HSE06 + spin-orbit coupling gives electron carriers in Ag6TeO6 (space group R-3) a thermopower at room temperature for a doping level of 1e+18 cm⁻³ of -400 μV K⁻¹, a thermopower at room temperature for a doping level of 1e+19 cm⁻³ of -210 μV K⁻¹ and a thermopower at room temperature for a doping level of 1e+20 cm⁻³ of -67 μV K⁻¹.
HSE06 + spin-orbit coupling gives electron carriers in alpha-CaAlF5 a thermopower at room temperature for a doping level of 1e+18 cm⁻³ of -421 μV K⁻¹, a thermopower at room temperature for a doping level of 1e+19 cm⁻³ of -229 μV K⁻¹ and a thermopower at room temperature for a doping level of 1e+20 cm⁻³ of -77 μV K⁻¹.
HSE06 + spin-orbit coupling predicts that electron carriers in BaAl2Si2 (space group Pnma) has a thermopower at room temperature for a doping level of 1e+18 cm⁻³ of 8 μV K⁻¹, a thermopower at room temperature for a doping level of 1e+19 cm⁻³ of 4 μV K⁻¹, a thermopower at room temperature for a doping level of 1e+20 cm⁻³ of -32 μV K⁻¹ and a thermopower at room temperature for a doping level of 1e+21 cm⁻³ of -14 μV K⁻¹.
HSE06 + spin-orbit coupling predicts that p-type carriers in Al5C3N (space group P6_3/mmc) has a thermopower at room temperature for a doping level of 1e+21 cm⁻³ of 84 μV K⁻¹.
HSE06 + spin-orbit coupling gives electrons in Cu2MgTiSe4 (space group I-42m) a thermopower at room temperature for a doping level of 1e+18 cm⁻³ of -518 μV K⁻¹, a thermopower at room temperature for a doping level of 1e+19 cm⁻³ of -324 μV K⁻¹, a thermopower at room temperature for a doping level of 1e+20 cm⁻³ of -163 μV K⁻¹ and a thermopower at room temperature for a doping level of 1e+21 cm⁻³ of -69 μV K⁻¹.
r2SCAN + spin-orbit coupling gives holes in GaGeSe (space group R-3m) (remark: The undoped crystal's own electrons and holes change the coefficient by 10 μV/K or more up to 10¹⁸ per cm³ at 900 K, and the second set's often at heavier doping and lower temperature too. Those values hang on the gap, and on giving electrons and holes the same relaxation time. r2SCAN usually makes a gap too narrow. HSE06 gives these bands a gap of 0.98 eV) a thermopower at room temperature for a doping level of 1e+18 cm⁻³ of 410 μV K⁻¹, a thermopower at room temperature for a doping level of 1e+19 cm⁻³ of 228 μV K⁻¹, a thermopower at room temperature for a doping level of 1e+20 cm⁻³ of 88 μV K⁻¹ and a thermopower at room temperature for a doping level of 1e+21 cm⁻³ of 30 μV K⁻¹.
HSE06 + spin-orbit coupling predicts that electron carriers in pretulite (ScPO4) has a thermopower at room temperature for a doping level of 1e+18 cm⁻³ of -802 μV K⁻¹, a thermopower at room temperature for a doping level of 1e+19 cm⁻³ of -604 μV K⁻¹, a thermopower at room temperature for a doping level of 1e+20 cm⁻³ of -406 μV K⁻¹ and a thermopower at room temperature for a doping level of 1e+21 cm⁻³ of -207 μV K⁻¹.
HSE06 + spin-orbit coupling predicts that electron carriers in MgZnPtO4 (space group Imma) has a thermopower at room temperature for a doping level of 1e+18 cm⁻³ of -404 μV K⁻¹, a thermopower at room temperature for a doping level of 1e+19 cm⁻³ of -213 μV K⁻¹, a thermopower at room temperature for a doping level of 1e+20 cm⁻³ of -78 μV K⁻¹ and a thermopower at room temperature for a doping level of 1e+21 cm⁻³ of -56 μV K⁻¹.
r2SCAN + spin-orbit coupling predicts that electron carriers in Sr2InF7 (space group P2_1/c) has a thermopower at room temperature for a doping level of 1e+18 cm⁻³ of -427 μV K⁻¹, a thermopower at room temperature for a doping level of 1e+19 cm⁻³ of -233 μV K⁻¹ and a thermopower at room temperature for a doping level of 1e+20 cm⁻³ of -78 μV K⁻¹.
r2SCAN + spin-orbit coupling gives electron carriers in Cu3NbSe2S2 (space group Cmm2) a thermopower at room temperature for a doping level of 1e+18 cm⁻³ of -612 μV K⁻¹, a thermopower at room temperature for a doping level of 1e+19 cm⁻³ of -415 μV K⁻¹, a thermopower at room temperature for a doping level of 1e+20 cm⁻³ of -224 μV K⁻¹ and a thermopower at room temperature for a doping level of 1e+21 cm⁻³ of -76 μV K⁻¹.
HSE06 + spin-orbit coupling predicts that p-type carriers in SrBiO3 (space group R-3c) has a thermopower at room temperature for a doping level of 1e+18 cm⁻³ of 5 μV K⁻¹, a thermopower at room temperature for a doping level of 1e+19 cm⁻³ of 5 μV K⁻¹, a thermopower at room temperature for a doping level of 1e+20 cm⁻³ of 4 μV K⁻¹ and a thermopower at room temperature for a doping level of 1e+21 cm⁻³ of 3 μV K⁻¹.
r2SCAN + spin-orbit coupling predicts that p-type carriers in wurtz-stannite Cu2HgSiS4 (remark: The undoped crystal's own electrons and holes change the coefficient by 10 μV/K or more up to 10¹⁸ per cm³ at 600 K and up to 10¹⁹ at 900 K, and the second set's often at heavier doping and lower temperature too. Those values, of which some even have their sign reversed, hang on the gap, and on giving electrons and holes the same relaxation time. r2SCAN usually makes a gap too narrow. HSE06 gives these bands a gap of 1.64 eV) has a thermopower at room temperature for a doping level of 1e+18 cm⁻³ of 554 μV K⁻¹, a thermopower at room temperature for a doping level of 1e+19 cm⁻³ of 359 μV K⁻¹, a thermopower at room temperature for a doping level of 1e+20 cm⁻³ of 188 μV K⁻¹ and a thermopower at room temperature for a doping level of 1e+21 cm⁻³ of 81 μV K⁻¹.
HSE06 + spin-orbit coupling predicts that p-type carriers in Ag2SiSe3 (space group Cmc2_1) has a thermopower at room temperature for a doping level of 1e+18 cm⁻³ of 496 μV K⁻¹, a thermopower at room temperature for a doping level of 1e+19 cm⁻³ of 300 μV K⁻¹, a thermopower at room temperature for a doping level of 1e+20 cm⁻³ of 125 μV K⁻¹ and a thermopower at room temperature for a doping level of 1e+21 cm⁻³ of 40 μV K⁻¹.
HSE06 + spin-orbit coupling gives electron carriers in open-framework Si (Si24) a thermopower at room temperature for a doping level of 1e+18 cm⁻³ of -518 μV K⁻¹, a thermopower at room temperature for a doping level of 1e+19 cm⁻³ of -320 μV K⁻¹, a thermopower at room temperature for a doping level of 1e+20 cm⁻³ of -130 μV K⁻¹ and a thermopower at room temperature for a doping level of 1e+21 cm⁻³ of -33 μV K⁻¹.
r2SCAN + spin-orbit coupling predicts that electron carriers in YPS (space group Pnma) (remark: The undoped crystal's own electrons and holes change the coefficient by 10 μV/K or more up to 10¹⁸ per cm³ at 600 K and up to 10¹⁹ at 900 K, and the second set's often at heavier doping and lower temperature too. Those values hang on the gap, and on giving electrons and holes the same relaxation time. r2SCAN usually makes a gap too narrow. HSE06 gives these bands a gap of 0.89 eV) has a thermopower at room temperature for a doping level of 1e+18 cm⁻³ of -474 μV K⁻¹, a thermopower at room temperature for a doping level of 1e+19 cm⁻³ of -276 μV K⁻¹, a thermopower at room temperature for a doping level of 1e+20 cm⁻³ of -91 μV K⁻¹ and a thermopower at room temperature for a doping level of 1e+21 cm⁻³ of -19 μV K⁻¹.
HSE06 + spin-orbit coupling predicts that p-type carriers in Ca2N2F (space group C2/c) has a thermopower at room temperature for a doping level of 1e+18 cm⁻³ of 0 μV K⁻¹, a thermopower at room temperature for a doping level of 1e+19 cm⁻³ of 0 μV K⁻¹, a thermopower at room temperature for a doping level of 1e+20 cm⁻³ of 0 μV K⁻¹ and a thermopower at room temperature for a doping level of 1e+21 cm⁻³ of 0 μV K⁻¹.
HSE06 + spin-orbit coupling gives p-type carriers in Sr3Al2P4 (space group C2/c) a thermopower at room temperature for a doping level of 1e+18 cm⁻³ of 427 μV K⁻¹, a thermopower at room temperature for a doping level of 1e+19 cm⁻³ of 236 μV K⁻¹, a thermopower at room temperature for a doping level of 1e+20 cm⁻³ of 86 μV K⁻¹ and a thermopower at room temperature for a doping level of 1e+21 cm⁻³ of 12 μV K⁻¹.
r2SCAN + spin-orbit coupling gives p-type carriers in CuInTeS (space group R3m) (remark: The undoped crystal's own electrons and holes change the coefficient by 10 μV/K or more up to 10²¹ per cm³ at 300 K, up to 10²¹ at 600 K and up to 10²¹ at 900 K, and the second set's often at heavier doping and lower temperature too. Those values, of which some even have their sign reversed, hang on the overlap, and on giving electrons and holes the same relaxation time. r2SCAN can close a real gap. HSE06 gives these bands no gap) a thermopower at room temperature for a doping level of 1e+18 cm⁻³ of -13 μV K⁻¹, a thermopower at room temperature for a doping level of 1e+19 cm⁻³ of -13 μV K⁻¹, a thermopower at room temperature for a doping level of 1e+20 cm⁻³ of -12 μV K⁻¹ and a thermopower at room temperature for a doping level of 1e+21 cm⁻³ of 13 μV K⁻¹.
r2SCAN + spin-orbit coupling gives holes in BeF2 (space group P6222) (remark: The holes are so heavy that they may hop rather than move in bands, which the calculation assumes) a thermopower at room temperature for a doping level of 1e+18 cm⁻³ of 852 μV K⁻¹, a thermopower at room temperature for a doping level of 1e+19 cm⁻³ of 653 μV K⁻¹, a thermopower at room temperature for a doping level of 1e+20 cm⁻³ of 455 μV K⁻¹ and a thermopower at room temperature for a doping level of 1e+21 cm⁻³ of 258 μV K⁻¹.
r2SCAN+U + spin-orbit coupling gives p-type carriers in CdI2-type NiO2 (remark: The undoped crystal's own electrons and holes change the coefficient by 10 μV/K or more up to 10¹⁸ per cm³ at 900 K, and the second set's often at heavier doping and lower temperature too. Those values hang on the gap, and on giving electrons and holes the same relaxation time. HSE06 gives these bands a gap of 2.48 eV) a thermopower at room temperature for a doping level of 1e+18 cm⁻³ of 777 μV K⁻¹, a thermopower at room temperature for a doping level of 1e+19 cm⁻³ of 579 μV K⁻¹, a thermopower at room temperature for a doping level of 1e+20 cm⁻³ of 381 μV K⁻¹ and a thermopower at room temperature for a doping level of 1e+21 cm⁻³ of 186 μV K⁻¹.
r2SCAN + spin-orbit coupling predicts that electrons in BaP2O6 (space group P212121) has a thermopower at room temperature for a doping level of 1e+18 cm⁻³ of -402 μV K⁻¹, a thermopower at room temperature for a doping level of 1e+19 cm⁻³ of -211 μV K⁻¹ and a thermopower at room temperature for a doping level of 1e+20 cm⁻³ of -69 μV K⁻¹.
r2SCAN + spin-orbit coupling gives electrons in SrPo (space group Fm-3m) a thermopower at room temperature for a doping level of 1e+18 cm⁻³ of -478 μV K⁻¹, a thermopower at room temperature for a doping level of 1e+19 cm⁻³ of -283 μV K⁻¹, a thermopower at room temperature for a doping level of 1e+20 cm⁻³ of -112 μV K⁻¹ and a thermopower at room temperature for a doping level of 1e+21 cm⁻³ of -28 μV K⁻¹.
HSE06 + spin-orbit coupling gives p-type carriers in SnGeO3 (space group P2_1/c) a thermopower at room temperature for a doping level of 1e+18 cm⁻³ of 569 μV K⁻¹, a thermopower at room temperature for a doping level of 1e+19 cm⁻³ of 372 μV K⁻¹, a thermopower at room temperature for a doping level of 1e+20 cm⁻³ of 187 μV K⁻¹ and a thermopower at room temperature for a doping level of 1e+21 cm⁻³ of 49 μV K⁻¹.
HSE06 + spin-orbit coupling predicts that p-type carriers in Zn(OH)F (space group Pnma) has a thermopower at room temperature for a doping level of 1e+18 cm⁻³ of 643 μV K⁻¹, a thermopower at room temperature for a doping level of 1e+19 cm⁻³ of 446 μV K⁻¹, a thermopower at room temperature for a doping level of 1e+20 cm⁻³ of 253 μV K⁻¹ and a thermopower at room temperature for a doping level of 1e+21 cm⁻³ of 90 μV K⁻¹.